formula  space group  case  functional  remark  result
β-Si3N4(0001) (OH: 6.0 nm⁻², NH: 6.0 nm⁻²)  -  band of the O-H stretch of hydrogen-bonded OH bonded to Si (9 modes per cell), computational cell 1.5 nm² in area  r²SCAN+rVV10  such values missed their lab check in r2SCAN+rVV10; rough for a hydrogen-bonded group  anharmonic wavenumber ν̃_anh (Morse approximation) 3395 cm⁻¹
low quartz (silica)  -  Ge_Si-Na_i, charge +1, atom: Ge with 4 O at 1.73 to 1.76 Å, part of the defect  r²SCAN ΔSCF  such values missed their lab check  Ge 2p XPS chemical shift vs. Ge on the Si site (q = 0) 0.96 eV; initial-state contribution to the Ge 2p core-level shift relative to substitutional Ge on the Si site in charge state 0 0.98 eV; Ge 2p XPS shift due to final-state effects (referenced to germanium substituting for silicon in the 0 charge state) -0.02 eV
MoO2Cl···SiCl4 product complex formed by gas-phase abstraction from MoO2Cl2 by SiCl3  -  total electron spin 1/2  r²SCAN-D4//ωB97X-D3(BJ)  not checked against measurements  enthalpy relative to the separated reactants at 298 K -36.2 kJ/mol
monoclinic ZrO2  P21/c  As on Zr's site, charge -1, no free-carrier scattering, 1e20 defects/cm³, averaged over directions  r²SCAN + T-matrix and Boltzmann transport  this method missed its lab check on dopants that give free carriers; the host's anharmonic force constants fit less well than usual  lattice thermal conductivity κ_L at 300 K in the mass-only approximation for defect scattering 10.7 W m-1 K-1
surface reaction NH3_ads → NH2_ads + H_ads on Mo(110) with 5.3 × 10¹⁴ cm⁻² of preadsorbed Cl  -  slab area 1.12 × 10⁻¹⁴ cm² per cell  harmonic transition-state theory on RPBE//rev-vdW-DF2  the layer rearranges into a higher form than its reference, and a lower one may exist; any barrier to entering the layer is left out  log10 of the reactive uptake coefficient at 300 °C, excluding site blocking by the layer -9.3
gas-phase reaction CH3CH2SH + Si(O)(OSiH3)3 → CH2CH2SH + Si(OH)(OSiH3)3  -  second reactant: a molecular model of a non-bridging oxygen, which is an Si-O radical; surface modeled: silica  transition-state theory with Eckart tunneling on ωB97M-V//ωB97X-D3(BJ)  not checked against measurements; overstated, as the saddle lies below the reactants  log10 of the bimolecular rate constant in cm³/(molecule·s) at 100 °C (high-pressure limit) -15.1; log10 of the bimolecular rate constant in cm³/(molecule·s) at 200 °C (high-pressure limit) -15.5; log10 of the bimolecular rate constant in cm³/(molecule·s) at 300 °C (high-pressure limit) -15.7; log10 of the bimolecular rate constant in cm³/(molecule·s) at 400 °C (high-pressure limit) -15.8
the gas-phase dissociation AlBrI → AlI + Br  -  -  CCSD(T)//ωB97X-D3(BJ)  not checked against measurements  bond dissociation energy D_0 2.36 eV
the reaction SiHCl* → SiCl* + H* on Rh(211)  -  -  RPBE//rev-vdW-DF2  not checked against measurements  reaction energy with each species adsorbed separately -1.25 eV
tin-doped HfO2 in the polar Pca2_1 phase, Sn on 18.8% of cation sites  -  zero stress, one Hf26Sn6O64 special quasirandom structure (SQS)  DFT-LDA  -  direction-averaged clamped-strain static permittivity 21.1; ε_a at fixed strain (static, long axis) 18.4; low-frequency dielectric constant along [010], clamped cell 22.6; static dielectric constant along the polar c axis at fixed strain 22.3
Σ3 (11-1)/(-1-15)[1-10] asymmetric tilt grain boundary of CsCl-structured IrAl  -  -  LAK + Landauer transport  the same calculation in r2SCAN missed its lab check on pure metals' clean boundaries; may not be converged  specific resistance (resistance × area) 10.5 fΩ m²; mean probability of electron backscattering at the interface 74.9 %; Landauer G/A 0.07109 ×10¹⁵ S/m²
clean (110) facet of W  -  HfCl4 adsorbed on a full inhibitor layer of trimethylamine (bound by NMe3 → C3H8N* + ½ H2; 3.4 per nm²), less one molecule per cell,, 1.48 nm² of surface per supercell  transition-state theory on optB88-vdW//r²SCAN+rVV10  not checked against measurements; with estimated vibrations  Arrhenius activation energy E_a,des for desorption of the intact molecule, T = 250 °C 0.55 eV; lg(k_des/s⁻¹), molecular desorption, T = 150 °C 9.9; lg(k_des/s⁻¹), molecular desorption, T = 250 °C 11.2; lg(k_des/s⁻¹), molecular desorption, T = 350 °C 12.0
antiparallel SnS2/GaS heterobilayer with AbbA CbA stacking (SnS2 on top)  -  anion positions in capital letters, lowest plane first, strained to remove the lattice mismatch  rev-vdW-DF2  not checked against measurements; sensitive to the choice of valence shells  relative stacking energy (AbbA BaC set to zero) -3.18 meV per unit cell; interlayer distance between facing atomic planes 3.018 Å
cobalt disilicide  Fm-3m, #225  free-standing (111) slab, 1.53 nm thick,, conduction along [10-1] at 300 K, partitioned by atomic-sphere projection weights, slab of 15 atomic layers cleaved to leave Si 0.77 Å above the underlying Co plane on each face  r2SCAN meta-GGA  -  fraction of the ballistic conductance carried by layer 1 from the top (Si) 3.3 %; fraction of the ballistic conductance carried by layer 2 from the top (Co) 18.3 %; fraction of the ballistic conductance carried by layer 3 from the top (Si) 2.2 %; fraction of the ballistic conductance carried by layer 4 from the top (Si) 1.9 %; fraction of the ballistic conductance carried by layer 5 from the top (Co) 13.9 %; fraction of the ballistic conductance carried by layer 6 from the top (Si) 1.9 %
InGaZnO4 in a low-density amorphous state at 5.53 g/cm³  -  O atom (bonded to 1 In and 2 Zn; 3.50 Å from the defect) at an O vacancy holding one H (charge +1; as H on metal; the missing O was bonded to 1 Ga and 3 Zn; nearest metals Ga at 1.9 Å, Zn at 2.1 Å, Zn at 2.7 Å, Zn at 3.3 Å and Zn at 3.4 Å)  HSE06 on r²SCAN geometries  such values missed their lab check; a learned potential made the glass  electric quadrupole coupling constant C_Q of the O-17 nucleus 3.66 MHz
uncovered (0001) face of ruthenium  -  N atom (bonded to Ru of the surface) of reacted NF3 (split into N (on Ru) and 3 × F (on Ru)), at a coverage of 0.99/nm²  PBEsol ΔSCF on r²SCAN+rVV10 geometries  its lab check passed, but had no case like this; other products may be lower  N 1s core-level binding energy relative to E_F (calibrated against one experimental peak) 397.07 eV
tetragonal P42/nmc ZrO2 with Al substituting 6.25% of the cation sites and charge-compensating vacancies on 1.56% of the O sites  -  on a (001) polar-phase template at -2% epitaxial strain, in its own energetically favored orientation, one Zr30Al2O63 quasirandom configuration  HSE06 on r²SCAN+rVV10 geometries  the same calculation in r2SCAN+rVV10 missed its lab check  ΔE relative to the polar Pca2_1 film -5.2 meV per formula unit